Computed values

When the gallium–magnesium complex (Ga(Si)–Mg(Si)) in 4H-carborundum (in its lowest form at each charge) is calculated with DD-r2SCAN (remark: the spin is unsure; the pair may not be bound; its two charges lie on unlike sites or axes; not checked against measurements), the (−1/−2) double acceptor level above the valence band is 1.33 eV, the pressure coefficient of the energy separation from the VBM up to the (-1/-2) level is 4 meV/GPa and the ∂(E_CBM − ε(-1/-2))/∂P is -1 meV/GPa.